{"compound": "Sc4O5", "space_group": "No. 87", "method": "PBEsol", "remark": "without LO-TO splitting", "highest phonon wavenumber at q = 0 (without LO–TO splitting) [cm-1]": 474}
{"compound": "Ba3Fe2PbO9", "space_group": "No. 164", "method": "r2SCAN", "remark": "doubtful", "DOS spin polarization near EF [%]": 71.29}